* aqueous wet-etch step in which two HF together break the Mo-O bond of the MoO₃ model MoO₂(OH)-OMoO₂OH, 3 additional explicit water molecules, 1 M preassociated etchant, incoming ligand binds to the metal first: PBE0-D3(BJ)/SMD//B3LYP-D4 (remark: this method missed its lab check; the metal has fewer neighbors than in many solids, so may react far more easily than its film; the metal may hold too few waters; ωB97M-V's barriers on metals are below measured ones; forms with a further bridge, which can be much lower, were left out) Gibbs energy barrier at 25 °C (largest rise from the reactants or any minimum reached first) 27.7 kJ/mol, log10 of the Eyring rate per bond in s⁻¹ (25 °C, 1 mol/L of preassociated etchant) 7.9
* glassy MgSiO₃, reaction Si-O + NH3 → Si-NH2 + H-O of one molecule with one Si-O bond, attack on Si with 4 O ligands, at one bond of length 1.65 Å selected for a low TS, leaving O attached to 1 Si and 2 Mg at 93° and 113° relative to the bond: r²SCAN+rVV10 (remark: barely checked against measurements; a learned potential made the glass; other bonds change too; probably about 0.2 eV too low, to judge by coupled cluster on molecules; the search is unsure in glasses with a metal; the highest of 2 saddles) transition-state energy (relative to the free gas and the empty glass) 0.93 eV
* oxygen-vacancy–nitrogen complex near the interface of an amorphous Al₂O₃ film on amorphous InGa₃Zn₂O₈, within non-crystalline InGa₃Zn₂O₈, 0.8 Å from interface no. 2: r²SCAN (remark: one site in one model; not checked against measurements) binding energy (positive if bound) relative to a free N atom (charge 0 before and after) 5.37 eV
* intermediate in the aqueous cleavage of the Si-O bond of Si(CH3)(OH)2-OSiH3 (a cluster model of a low-k organosilicate) by HF2⁻ with NH4⁺, 3 further explicit waters, etchant at 1 mol/L, its parts already together, associative path; at this point: adduct: ωB97M-V/SMD//B3LYP-D4 Si-O Wiberg bond order (bond to the leaving group) 0.49, intrinsic atomic orbital charge on the central Si 1.81 e, intrinsic atomic orbital charge on the leaving O -1.02 e, Si-F Wiberg bond order (new bond) 0.47
* surface reaction Al(N(CH₃)₂)F₂(ads) → AlF₂(ads) + N(CH₃)₂(ads) on IrAl(110), Al/Ir-terminated: harmonic transition-state theory on r²SCAN+rVV10//rev-vdW-DF2 (remark: the same calculation in rev-vdW-DF2 missed its lab check on barriers) log10 of the forward rate constant in s⁻¹ (200 °C) 3.7, log10 of the forward rate constant in s⁻¹ (300 °C) 5.3, log10 of the forward rate constant in s⁻¹ (400 °C) 6.5, log10 of the backward rate constant in s⁻¹ (300 °C, per site at unit coverages) 7.8, log10 of the reaction probability per collision from the gas (300 °C) 0.0
* supported Ir_4 cluster on NH₂- and NH-covered β-Si₃N₄(10-10) (4.5 and 4.5 per nm², respectively): r²SCAN+rVV10 (remark: this method missed its lab check; reactions weren't searched for, so a lower one may exist) energy of a form that breaks surface bonds, relative to the lowest intact form -0.12 eV
* 3C-SiC (F-43m), Y-on-Si substitution, 1×10²⁰ cm⁻³ of defects in the -1 charge state, neglecting phonon-carrier scattering: HSE06 (partly with r²SCAN force constants) + T-matrix and Boltzmann transport (remark: the same calculation in r2SCAN missed its lab check on dopants that give free carriers; the defect's scattering is probably a little low; from a small supercell, whose images affect the defect strongly) mean phonon-defect scattering rate (2 THz) 1.3 ns⁻¹, mean phonon-defect scattering rate (3 THz) 20 ns⁻¹, mean phonon-defect scattering rate (4 THz) 650 ns⁻¹, mean phonon-defect scattering rate (6 THz) 100 ns⁻¹, mean phonon-defect scattering rate (8 THz) 110 ns⁻¹, mean phonon-defect scattering rate (12 THz) 69 ns⁻¹
* the reaction HF* → F* + H* on Si-terminated MnP-type RhSi(011) (axes b < a < c): optB88-vdW//rev-vdW-DF2 (remark: the same calculation in rev-vdW-DF2 missed its lab check) activation barrier from the adsorbed reactant 0.17 eV, energy of the transition state relative to the gas-phase reactant -0.16 eV
* the first transition state in the aqueous cleavage of the Ga-P bond of Ga(OH)2(H2O)-PH2 (a cluster model of GaP) by HF, 1 further explicit water, etchant at 1 mol/L, a path on which the metal first binds the new group; at this point: Ga-F forms and 2 H transfers: ωB97M-V/SMD//B3LYP-D4 Ga-P Wiberg bond order (bond to the leaving group) 0.92, intrinsic atomic orbital charge on the central Ga 1.09 e, intrinsic atomic orbital charge on the leaving P -0.24 e, Ga-F Wiberg bond order (forming bond) 0.22
* SiHCl3 adsorbed on fluorinated wurtzite ZnO(10-10), with 11.9 F per nm², coverage 0.75 per nm², intact: r²SCAN+rVV10 (remark: the surface is metastable, as it has a lower form; at best metastable, as a reacted form is lower in r2SCAN+rVV10) shortest nonbonded distance from adsorbate Cl to surface Zn 3.19 Å, largest change in Si-Cl bond length on adsorption 0.019 Å, largest change in Si-H bond length on adsorption -0.003 Å
* elementary step CH₃OH* + * → CH₃O* + H* on Al₃Ti(110) with Al termination: harmonic transition-state theory on optB88-vdW//rev-vdW-DF2 (remark: the same calculation in rev-vdW-DF2 missed its lab check on barriers) log10 of the forward rate constant in s⁻¹ (200 °C) 9.1, log10 of the forward rate constant in s⁻¹ (300 °C) 9.7, log10 of the forward rate constant in s⁻¹ (400 °C) 10.2, log10 of the backward rate constant in s⁻¹ (300 °C, per site at unit coverages) 0.8, log10 of the reaction probability per collision from the gas (300 °C) -0.6
* InP (F-43m), in tension along [211], other stresses relaxed: r²SCAN shortest In-P distance (among the unstrained crystal's neighbours, at the highest stress) 2.55 Å, longest In-P distance (among the unstrained crystal's neighbours, at the highest stress) 2.93 Å
* single-layer SnS with the SnS structure, initialized with a polar distortion and relaxed: LDA (remark: not checked against measurements) calculated band gap 1.2 eV
* the gas-phase dissociative ionization e⁻ + toluene → C7H7 (SMILES Cc1[c]cccc1) + H⁺ + 2 e⁻: B2GP-PLYP-D3(BJ)//ωB97X-D3(BJ) (remark: this method's mean absolute error is over its lab check's limit) thermochemical threshold energy at 0 K 18.35 eV
* the gas-phase reaction SeEt2 + HF → SeEtF + C2H6: transition-state theory on PBE0-D3(BJ) (remark: not checked against measurements; the barrier from the reactants' complex may be much higher) log10 of the rate per molecule in s⁻¹ under 100 Pa of the co-reactant (200 °C) -28.1, log10 of the rate per molecule in s⁻¹ under 100 Pa of the co-reactant (300 °C) -22.6, log10 of the rate per molecule in s⁻¹ under 100 Pa of the co-reactant (400 °C) -18.7
* CaTiO₃ with the perovskite structure, (110)-oriented film under 0% biaxial strain, space group P-1: LDA (remark: not checked against measurements) strain energy relative to the stress-free cell 3.7 meV per formula unit, mean in-plane stress (positive if tensile) -0.2 GPa